Simulation summary

S-doped 4H-SiC (P6₃mc, 1.3×10²¹ cm⁻³, 2.78% of Si sites substituted), periodic dopant array (neutral), hexagonal site, first shell 4 C, lattice not relaxed for doping (undoped r2SCAN), Cs point group at the site, without SOC
functional: LAK on r²SCAN geometries
remark: not checked against measurements; another form is close in energy, and other methods may prefer it
calculated lowest in-gap impurity band centre, E − E_VBM: 1.28 eV
calculated bottom of the lowest impurity band in the gap, above the valence band edge: 1.03 eV
calculated upper band edge of the lowest dopant band within the bandgap, referenced to the VBM: 1.45 eV
lowest in-gap IB filling: 100 %
S site-projected fraction of the lowest impurity band in the gap: 24 %
projection onto S's neighbours of the lowest-lying in-gap impurity band: 41 %

amorphous oxide of In and Ga in the atomic ratio 1:2, O atom (bonded to 2 In and 2 Ga; 3.76 Å from the defect) at interstitial H (charge +1; as a hydroxyl; nearest metals Ga at 2.3 Å, Ga at 2.4 Å, In at 2.8 Å, Ga at 3.0 Å and Ga at 3.0 Å)
functional: r2SCAN
remark: not checked against measurements; a learned potential made the glass; without the cell's charged background, about 0.2 eV higher per unit of positive charge; with the core hole its sign may differ
initial-state O 1s core-level shift (CLS) from the mean O binding energy in the defect-free film: -0.08 eV
defect-induced initial-state shift in the O 1s binding energy of the same atom: 0.19 eV

monoclinic ZrO2, defect pair of niobium on the zirconium site and a fluorine interstitial, charge -2, spin 1, about C1 symmetry, nucleus: O with 3 Zr at 2.15 to 2.26 Å and 1 Nb at 2.18 Å, 2.18 Å from the atom with the most spin
functional: PBEsol on HSE06 geometries
isotropic hyperfine interaction with the oxygen-17 nucleus: 1.49 MHz
electron–nuclear dipolar coupling constant T for ¹⁷O (A∥ = A_iso + 2T): 2.00 MHz
¹⁷O nuclear quadrupole coupling e²Qq/h: 1.02 MHz
integrated spin magnetization in the atom's Voronoi volume: 0.065 electrons

wurtzite ZnO, iron interstitial, charge state +3, 5 unpaired electrons, free-carrier scattering neglected, defect concentration 1 × 10²⁰ cm⁻³
functional: PBEsol (partly with r²SCAN force constants) + T-matrix and Boltzmann transport
remark: the same calculation in r2SCAN missed its lab check on dopants that give free carriers; the defect's scattering is probably a little low; leaves out scattering by the defect's spin or reorientation; the longest shear waves are probably too slow
average phonon-defect scattering rate at 0.5 THz: 0.20 ns⁻¹
average phonon-defect scattering rate at 1 THz: 2.9 ns⁻¹

H/diamond(111), reaction Cl(g) + H* → HCl(g) (abstraction by a radical) at a surface C atom, in-plane supercell area 0.88 nm²
functional: rev-vdW-DF2//r²SCAN+rVV10
remark: not checked against measurements
binding energy before reaction (negative if bound): -1.31 eV
reaction energy from separated reactants to separated products: -0.15 eV

dissociation of adsorbed CCHC into adsorbed CHC and adsorbed carbon on the Si-terminated HfSi(210) surface (axis setting b < c < a)
functional: RPBE//rev-vdW-DF2
remark: not checked against measurements; the surface itself rearranges
reaction energy at infinite separation of the adsorbed species: 1.03 eV

MoI4_ads + Si_ads → MoI3_ads + SiI_ads on the tetragonal MoSi2(110) surface terminated by both Mo and Si
functional: harmonic transition-state theory on r²SCAN+rVV10//rev-vdW-DF2
remark: the same calculation in rev-vdW-DF2 missed its lab check on barriers
log₁₀(k_1/s⁻¹), forward step, per site with θ = 1 for each adsorbed reactant, T = 200 °C: 0.0
log₁₀(k_1/s⁻¹), forward step, per site with θ = 1 for each adsorbed reactant, T = 300 °C: 2.2
log₁₀(k_1/s⁻¹), forward step, per site with θ = 1 for each adsorbed reactant, T = 400 °C: 3.8
log10 of the backward rate constant in site⁻¹ s⁻¹ at 300 °C and unit coverages: 9.8

amorphous In-Ga-Zn oxide (In:Ga:Zn = 2:3:1), O vacancy holding one H (charge 0; as H on metal; the missing O was bonded to 1 In and 2 Ga; nearest metals Ga at 1.8 Å, Ga at 2.0 Å, In at 2.5 Å, In at 2.6 Å and Ga at 3.5 Å)
functional: HSE06 on r²SCAN geometries
remark: not checked against measurements; a learned potential made the glass; it may ionize in a larger cell; this form is never the stable one in HSE06
square root of the second central moment of the full EPR spectrum due to In, Ga and H hyperfine interactions: 604.1 mT
rms EPR linewidth ΔB_rms (whole pattern, In, Ga and H hyperfine structure, top-contributing nucleus left out): 48.6 mT
spin participation ratio (as a fraction of a cell of about 170 atoms): 0.034

rhombohedral AlLaO3, indium on the aluminum site
functional: r2SCAN
N_unpaired (q = +1): 1
N_unpaired (q = 0): 0.0

an As vacancy near the interface of HfO2 on Ga-terminated GaAs(001), 7.6 Å into the GaAs from interface 1, the upper cation-terminated (001) face of GaAs against HfO2, at a site bonded to 4 Ga
functional: HSE06
remark: one site in one model; the defect moves or rebonds away from this site; this method missed its lab check; includes rebonding
mass-weighted distortion ΔQ (-1/-3): 22.8 amu^½ Å

O vacancy near the interface of HfO2/SiO2 on Si(001) (model 2), 2.8 Å into a-SiO2 from interface 3, where SiO2 meets HfO2 (second interface), site with 2 bonds to Si
functional: HISS
remark: one site in one model; the carrier is trapped on other atoms nearby; its rebonding leaves an atom further out short of a bond; the defect moves or rebonds away from this site; not converged with the cell's size; the same calculation in HSE06 missed its lab check
effective correlation energy U_eff at charge state +1: -2.50 eV

wurtzite AlN co-doped with Zn (8.33% of cation sites) and Sn (8.33% of cation sites), stress-free, one Al40Zn4Sn4N48 SQS, most favourable unconstrained ferroelectric reversal path identified in a cell of 48 f.u.
functional: HSE06 on r²SCAN+rVV10 geometries
calculated energy gap (at the transition state): 3.4 eV

amorphous oxide of Ga and Zn in the atomic ratio 2:1, O atom (bonded to 2 Ga and 1 Zn; to 3 Ga without the defect; 2.61 Å from the defect) at an O vacancy with one H 2.5 Å away (charge -1; as H on metal; the missing O was bonded to 2 Ga and 2 Zn; the metals nearest to the vacant site are Zn at 1.6 Å, Ga at 2.1 Å, Ga at 2.2 Å, Zn at 2.4 Å and Ga at 3.6 Å)
functional: r2SCAN
remark: such values missed their lab check; a learned potential made the glass; metals trap two of the electrons
¹⁷O quadrupole coupling constant (C_Q): -4.95 MHz
η_Q: 0.67

an extra Co atom in amorphous MgAl2O4, charge 0, mean over cells
functional: r2SCAN
remark: a learned potential made the glass; charge or spin leaves the guest in some cells
QTAIM charge of Co at the transition state of migration: 0.35 e
total magnetization at the diffusion saddle point: 2 Bohr magnetons
closest-atom distance from Co in the transition-state configuration for migration: 2.02 Å
E_strain of the glass (transition state of migration): 1.94 eV

GaAs (space group F-43m, no. 216), ordered substitutional alloy with Si occupying 1/8 of the As sites, neutral Ga8As7Si supercell, space group F-43m, (111)[11-2] shear, all other stress components relaxed
functional: r2SCAN
min. Ga-As distance at max. stress (neighbors defined at zero strain): 2.42 Å
largest separation of initially neighbouring gallium and arsenic atoms at the highest stress reached: 2.57 Å
min. Ga-Si distance at max. stress (neighbors defined at zero strain): 2.38 Å
largest separation of initially neighbouring gallium and silicon atoms at the highest stress reached: 2.48 Å

the Σ43 (335)[1-10] symmetric tilt grain boundary in fcc Cu, pulled along its normal at 0 K with the lateral lattice held, 44-site bicrystal 2.5 Å across at its narrowest with boundaries 12 Å apart, 450 eV cutoff, strain counted from the clean bicrystal's length
functional: r2SCAN
remark: the cell's two boundaries interact
length of the most elongated Cu–Cu bond at the maximum stress: 3.82 Å
radius of the largest void, to the nearest nucleus, at the highest stress: 2.2 Å
maximum lateral displacement between neighbouring atoms at peak stress: 0.6 Å

one silicon atom on suspended graphene containing a single carbon vacancy
functional: rev-vdW-DF2 on r²SCAN+rVV10 geometries
remark: r2SCAN+rVV10 missed the one such barrier measured; partly strain, at r2SCAN+rVV10's lattice constant
TS energy for passing through the layer relative to the pristine-layer adatom: -6.82 eV

non-crystalline Si2N2O with functional groups at areal densities of 1.7 nm⁻² (NH2), 3.4 nm⁻² (OH) and 3.4 nm⁻² (NH), etch step (*N)(*O)2Si(NH2) + HF(g) + H2O(g) → (*N)(*O)2SiF + H2O(g) + NH3(g) (HF replacing NH2, with H2O as the proton's relay), Si center, neighbors before reaction O (1.63 Å), O (1.64 Å), N (1.71 Å) and N (1.72 Å), scission of the 1.71 Å bond, 1.18 nm² cell
functional: transition-state theory on rev-vdW-DF2//r²SCAN+rVV10
remark: r2SCAN+rVV10 missed its lab check on barriers; its edge-sharing tetrahedra may be unusually reactive; one patch of a glass that a learned potential made; one site of one small amorphous model; the products lie above the transition state; the surface is metastable, as it has a lower form
log10 of the rate constant in s⁻¹ for reaction from the adsorbed state at 25 °C: 0.1
log10 of the rate constant in s⁻¹ for reaction from the adsorbed state at 250 °C: 5.0
log10 of the rate constant in s⁻¹ for reaction from the adsorbed state at 600 °C: 7.5

o-HfO2 (space group Pca21, no. 29), defect pair of aluminum on the hafnium site and a vacant oxygen site, charge +2, spin 1/2, on the O site with 4 Hf at a mean 2.18 Å, about C1 symmetry, nucleus: Hf with 7 O at 2.04 to 2.50 Å, 2.5 Å from the atom with the most spin
functional: DD-PBE0 on HSE06 geometries
remark: the electron may be partly the host's own
integrated spin magnetization in the atom's Voronoi volume: -0.005 electrons

ZrO2 in the antipolar Pbca structure, dual-substituted on the cation sublattice with 6.25% Y and 3.12% Mo, relaxed lattice parameters and positions (zero stress), one Zr29Y2MoO64 SQS, no configurational averaging
functional: HSE06 on r²SCAN+rVV10 geometries
remark: not checked against measurements
calculated energy gap (counting any defect levels): 3.3 eV

O interstitial near the interface between Al2O3 and Ga-terminated GaAs(001), 1.0 Å into the amorphous Al2O3 from interface 2, the lower cation-terminated (001) face of GaAs against Al2O3, bonded to 1 Al + 2 Ga at charge +2, bonded to 1 Al + 2 Ga at charge -2, Fermi level at the VBM of GaAs, against O2 molecules
functional: r2SCAN
remark: one site in one model; the defect moves or rebonds away from this site; not checked against measurements
E_f (q = -2): -0.55 eV

reaction MoCp2* + H* → Mo(Cp)* + CpH* on Mo(321)
functional: harmonic transition-state theory on rev-vdW-DF2
remark: this method missed its lab check on barriers; an adsorbate's ring lies on the surface, and has nearly left its metal; the saddle is only one stage's, and another may be higher; the barrier may be far too high, as the path may not begin at the reactant's lowest pose; DFT didn't follow the whole path; the saddle is mainly another motion than the bond's breaking
log₁₀(k_1/s⁻¹), forward step, per site with θ = 1 for each adsorbed reactant, T = 200 °C: -2.4
log₁₀(k_1/s⁻¹), forward step, per site with θ = 1 for each adsorbed reactant, T = 300 °C: 0.2
log₁₀(k_1/s⁻¹), forward step, per site with θ = 1 for each adsorbed reactant, T = 400 °C: 2.1

zinc-blende AlAs (space group F-43m), Be on Al's site next to interstitial H, charge 0, C3v symmetry
functional: RPBE at r²SCAN's lattice
H-As bond distance at the defect in the 64-site cell with one k-point: 1.552 Å
Be-H bond distance at the defect in the 64-site cell with one k-point: 1.710 Å

one Cs atom on free-standing graphene bearing a double vacancy with 4 rim substitutions alternating between N and O
functional: rev-vdW-DF2 on r²SCAN+rVV10 geometries
remark: the same calculation in r2SCAN+rVV10 missed its lab check
binding energy at the most stable site, relative to the free atom (positive = bound): 2.48 eV
energy at the penetration transition state, referenced to the free atom: 3.61 eV
lowest-energy-site energy with respect to an adatom on the pristine monolayer: -0.95 eV
energy at the top of the pass-through path measured from the adatom state on the pristine monolayer: 5.15 eV